Computed values

1. tetragonal Sc<sub>4</sub>TaIr<sub>5</sub> in P4/mmm, No. 123: r2SCAN hydrostatic bulk modulus 183 GPa